Calculated properties

B2 AuCd, (001) in-plane biaxial strain of +2.4% by DFT-r2SCAN => lowest optical phonon frequency at Γ (imaginary shown as negative) 104.7 cm^-1
greenockite (CdS) by DFT-PBE => lowest optical phonon frequency at Γ (imaginary shown as negative) 42.60 cm^-1
Al2As2Mg (R-3m) by PBE+D3(BJ) (remark: doubtful) => lowest optical phonon frequency at Γ (imaginary shown as negative) 84.19 cm^-1
ordered Sc0.5Al0.5N (P4/mmm), (001) in-plane biaxial strain of +1% by DFT-PBE => lowest optical phonon frequency at Γ (imaginary shown as negative) 91.37 cm^-1
CNi2S2Te (P21) by PET-OMat-S (machine-learned potential) => lowest optical phonon frequency at Γ (imaginary shown as negative) 49.30 cm^-1
MgN2Sn (R-3m) by DFT-PBE => lowest optical phonon frequency at Γ (imaginary shown as negative) 69.22 cm^-1
ordered In0.75Al0.25P (P-43m), (001) in-plane biaxial strain of -1.2% by DFT-r2SCAN => lowest optical phonon frequency at Γ (imaginary shown as negative) 68.79 cm^-1, mean high-frequency relative permittivity 8.861
MoSTe, atomically thin sheet, in-plane strain: -1%, biaxial by DFT-PBE => lowest optical phonon frequency at Γ (imaginary shown as negative) 157.5 cm^-1
Sc2SeTe2, atomically thin sheet by PET-OMat-S (machine-learned potential) => lowest optical phonon frequency at Γ (imaginary shown as negative) 45.11 cm^-1
GaGdO3 (C2/m) by SevenNet-l3i5 (machine-learned potential) => lowest optical phonon frequency at Γ (imaginary shown as negative) -68.47 cm^-1
BaGeHSc (P-6m2) by DFT-PBE => lowest optical phonon frequency at Γ (imaginary shown as negative) -77.37 cm^-1
NiW2 (Fm-3m) by SevenNet-l3i5 (machine-learned potential) => lowest optical phonon frequency at Γ (imaginary shown as negative) 138.9 cm^-1
wolframite-type O4ScTa, -4.5% (001) biaxial strain, out-of-plane dimension fixed by DFT-PBEsol => lowest optical phonon frequency at Γ (imaginary shown as negative) 74.91 cm^-1
Al2O7Sn2 (C2/m) by MACE-MPA-0 (machine-learned potential) => lowest optical phonon frequency at Γ (imaginary shown as negative) -169.1 cm^-1
MoReS4, atomically thin sheet, in-plane strain: +1%, biaxial by PET-OMAD-S (machine-learned potential) => lowest optical phonon frequency at Γ (imaginary shown as negative) 103.3 cm^-1
1T-NbSe2 (P-3m1), (0001) in-plane biaxial strain of -1.5% by optB88-vdW => lowest optical phonon frequency at Γ (imaginary shown as negative) 142.2 cm^-1
Fe2HfO6Sr (Imm2) by SevenNet-0 (machine-learned potential) (remark: not the ground state) => lowest optical phonon frequency at Γ (imaginary shown as negative) -127.1 cm^-1
ordered W0.5Mo0.5Si2 (P2) by DFT-PBEsol => lowest optical phonon frequency at Γ (imaginary shown as negative) 127.1 cm^-1
wurtzite CdTe (P63mc) by Stillinger-Weber (force field) => lowest optical phonon frequency at Γ (imaginary shown as negative) 53.30 cm^-1
Ni5Pd3 (P2/m) by MEAM (force field) => lowest optical phonon frequency at Γ (imaginary shown as negative) 77.79 cm^-1
trigonal Te (P3121), (0001) in-plane biaxial strain of +3.6% by PBE+D3(BJ) => lowest optical phonon frequency at Γ (imaginary shown as negative) 84.69 cm^-1
HgPbSeTe (R3m) by DFT-r2SCAN (remark: doubtful: this method may have relaxed the cell to another structure than the given one) => lowest optical phonon frequency at Γ (imaginary shown as negative) 32.25 cm^-1
wurtzite SiGe (P63mc) by DFT-PBEsol => lowest optical phonon frequency at Γ (imaginary shown as negative) 67.73 cm^-1
BiO4Sb (Cmcm) by PET-MAD-S 1.6 (machine-learned potential) => lowest optical phonon frequency at Γ (imaginary shown as negative) -135.0 cm^-1
BInPSb (R3m) by optB88-vdW => lowest optical phonon frequency at Γ (imaginary shown as negative) 64.21 cm^-1
S2ScTl (P63/mmc), (10-10) in-plane biaxial strain of -2% by DFT-r2SCAN => lowest optical phonon frequency at Γ (imaginary shown as negative) 36.87 cm^-1, mean high-frequency relative permittivity 8.066, directionally averaged long-wavelength refractive index 2.840
GaInN4Sc2 (P-42m) by PET-OMAD-S+D3(BJ) (machine-learned potential) => lowest optical phonon frequency at Γ (imaginary shown as negative) 136.0 cm^-1
AuMgPbY (F-43m) by SevenNet-0 (machine-learned potential) => lowest optical phonon frequency at Γ (imaginary shown as negative) 49.36 cm^-1
ordered Sn0.5Ge0.5P (R3m) by PBE+D3(BJ) => lowest optical phonon frequency at Γ (imaginary shown as negative) 53.29 cm^-1
Mo2NbSi10W2 (Fmmm) by PET-OMAD-S (machine-learned potential) => lowest optical phonon frequency at Γ (imaginary shown as negative) 101.1 cm^-1
GaInSSe, atomically thin sheet by DFT-PBEsol => lowest optical phonon frequency at Γ (imaginary shown as negative) 50.64 cm^-1
Bi2KLiO6 (R3m) by SevenNet-0 (machine-learned potential) => lowest optical phonon frequency at Γ (imaginary shown as negative) -171.9 cm^-1